DFT results

crystal  case  theory  remark  ¹⁷O NMR quadrupolar coupling parameter C_Q [MHz]
amorphous form of InGaZnO4  O atom (bonded to 3 In; 3.08 Å from the defect) at an O vacancy (charge 0; the missing O was bonded to 3 In and 1 Zn; nearest metals In at 1.3 Å, In at 2.1 Å, Zn at 2.2 Å, In at 2.9 Å and Ga at 3.0 Å)  LAK on r2SCAN geometries  such values missed their lab check; a learned potential made the glass  4.27